DFT results

DFT (PBE) predicts that the (11-20) surface plane of C2 Si1 Ta1 (space group R3m, no. 160) (9.6 Å film) has a work function φ of 4.07 eV.

PET-MAD-S 1.6+D3(BJ) (machine-learned potential) predicts that Ga2 Se1 Te1 (space group P63mc, no. 186) has a c44 of 9.69 GPa and a Voigt-Reuss-Hill Poisson ratio ν_VRH of 0.239.